DFT results

According to DFT-r2SCAN, V_O near the HfO2/GaN(0001) interface (Ga-face (0001) GaN/a-HfO2 interface 1, site 3.0 Å into the HfO2, bonded to 3 Hf, EF = E_VBM of GaN, μ from O2 molecules) (remark: one site in one model; not checked against measurements) has a formation energy of the 0 charge state of 6.03 eV.